First-principles data

* Ru3Ir2Co (space group P-3m1), +0.75% uniaxial strain along [0001]: PBEsol average DOS within approximately ±0.2 eV of the Fermi level 1.058 states/eV per atom, spin polarisation near the Fermi level -7.74 %, largest atomic spin magnetic moment 1.312 μ_B, strain energy per atom 1.283 meV/atom, σ_uniaxial (tensile > 0) 4.392 GPa
* Ga2PSb (space group P3m1), +2% biaxial strain in the (0001) plane: PBE average DOS within approximately ±0.2 eV of the Fermi level 0.065 states/eV per atom, strain energy per atom 7.488 meV/atom, ⟨σ∥⟩ (tension positive) 2.391 GPa